r2SCAN meta-GGA run on amorphous indium gallium zinc oxide with an atomic ratio of In:Ga:Zn = 1:2:1, 20 O atoms (those within 4 Å of the defect) at an O vacancy with one H 3.9 Å away (charge -1; as H on metal; the missing O was bonded to 2 Ga and 1 Zn; the metals nearest to the vacant site are Ga at 1.3 Å, Ga at 2.1 Å, In at 2.1 Å, Ga at 3.3 Å and Ga at 3.4 Å) (remark: not checked against measurements; a learned potential made the glass; metals trap two of the electrons, and in HSE06 such forms are almost never as stable as charge +1; without the cell's charged background, about 0.2 eV higher per unit of positive charge) finished: initial-state contribution to the mean oxygen 1s binding-energy shift from the same atoms in the absence of the defect = -0.14 eV
r2SCAN meta-GGA run on amorphous Ga-Zn oxide (Ga:Zn = 2:1), 12 O atoms (those within 4 Å of the defect) at interstitial H (charge -1; as H on metal; nearest metals Ga at 1.7 Å, Zn at 1.8 Å, Ga at 2.2 Å, Zn at 3.0 Å and Ga at 3.1 Å) (remark: not checked against measurements; a learned potential made the glass; usually not the lowest form at this charge; without the cell's charged background, about 0.2 eV higher per unit of positive charge) finished: initial-state contribution to the mean oxygen 1s binding-energy shift from the same atoms in the absence of the defect = -0.24 eV